Computed values

optB88-vdW//rev-vdW-DF2 run on CH2CHCH2/Ni2Al3(10-11) adlayer system with Al termination, cell cross-section 1.21 nm^2 (remark: not checked against measurements; a forced packing, past saturation) finished: average formation energy per adsorbate at a coverage of 8.3 nm⁻², relative to gas-phase CH4 and H2 = 3.19 eV
rev-vdW-DF2 run on adlayer of dmap on Al/Cu-terminated θ-CuAl2(101), 1.88 nm² cell, dmap: 1-dimethylamino-2-propoxide (remark: not checked against measurements) finished: integral formation energy per adsorbate at 0.5 nm⁻² coverage, vs. CH4(g), H2O(g), NH3(g) and H2(g) = 2.41 eV, integral formation energy per adsorbate at 1.1 nm⁻² coverage, vs. CH4(g), H2O(g), NH3(g) and H2(g) = 2.56 eV, integral formation energy per adsorbate at 1.6 nm⁻² coverage, vs. CH4(g), H2O(g), NH3(g) and H2(g) = 2.72 eV, integral formation energy per adsorbate at 2.1 nm⁻² coverage, vs. CH4(g), H2O(g), NH3(g) and H2(g) = 2.85 eV, integral formation energy per adsorbate at 2.7 nm⁻² coverage, vs. CH4(g), H2O(g), NH3(g) and H2(g) = 2.97 eV, integral formation energy per adsorbate at 4.3 nm⁻² coverage, vs. CH4(g), H2O(g), NH3(g) and H2(g) = 3.30 eV
optB88-vdW//rev-vdW-DF2 run on adlayer of dmap on Al/Cu-terminated η2-CuAl(001) (axes b < c < a), 1.23 nm² cell, dmap: 1-dimethylamino-2-propoxide (remark: not checked against measurements) finished: integral formation energy per adsorbate at 0.8 nm⁻² coverage, vs. CH4(g), H2O(g), NH3(g) and H2(g) = 2.00 eV, integral formation energy per adsorbate at 1.6 nm⁻² coverage, vs. CH4(g), H2O(g), NH3(g) and H2(g) = 1.96 eV, integral formation energy per adsorbate at 2.4 nm⁻² coverage, vs. CH4(g), H2O(g), NH3(g) and H2(g) = 2.01 eV, integral formation energy per adsorbate at 3.2 nm⁻² coverage, vs. CH4(g), H2O(g), NH3(g) and H2(g) = 2.41 eV
optB88-vdW//rev-vdW-DF2 run on surface-bound SiH on the mixed Si/Ti-terminated (0001) plane of Ti5Si3, cell cross-section 1.44 nm^2 (remark: not checked against measurements; the program warned about an electronic state) finished: average formation energy per adsorbate at a coverage of 0.7 nm⁻², relative to gas-phase SiH4 and H2 = -0.80 eV, average formation energy per adsorbate at a coverage of 4.2 nm⁻², relative to gas-phase SiH4 and H2 = -0.69 eV, average formation energy per adsorbate at a coverage of 13.9 nm⁻², relative to gas-phase SiH4 and H2 = -0.28 eV